Calculated properties

r2SCAN predicts that CrIrK6F12 (R-3m, No. 166) has a largest local magnetic moment (spin contribution) of 2.746 μ_B.